{"compound": "ordered AlP0.8Sb0.2", "space_group": "I-4", "system": "-4.5% biaxial strain in the (001) plane", "method": "hybrid DFT (HSE06)", "calculated band gap [eV]": 1.62}
{"compound": "Ta3Nb3As3Sb2P", "space_group": "C2", "system": "-0.75% biaxial strain in the (001) plane", "method": "PET-MAD-S 1.6+D3(BJ) (machine-learned potential)", "remark": "without LO-TO splitting", "top optical phonon [cm-1]": 352}
{"compound": "ordered BaS0.5Te0.5", "space_group": "P4/mmm", "method": "WC", "remark": "doubtful: it includes the strain energy of another functional's geometry", "energy relative to the R-3m structure [meV/atom]": 61.31}
{"compound": "MoN (molybdenum mononitride)", "space_group": "P63/mmc", "method": "PET-OMAD-S (machine-learned potential)", "remark": "without LO-TO splitting", "top optical phonon [cm-1]": 620}
{"compound": "Y2SiTe", "space_group": "I41/amd", "method": "DFT (LDA)", "calculated band gap [eV]": 0.00}
{"compound": "LiSrP", "space_group": "P-6m2", "system": "+2.4% biaxial strain in the (11-20) plane", "method": "AM05", "volume [Å³/atom]": 23.1}
{"compound": "Sn3Ge3Se4Te2", "space_group": "Cm", "method": "PET-OMAD-S (machine-learned potential)", "volume [Å³/atom]": 25.8}
{"compound": "Ca2Zn2SiGe", "space_group": "P-6m2", "method": "DFT-PBEsol", "lowest optical phonon at the zone centre (negative if imaginary) [cm⁻¹]": 56.77}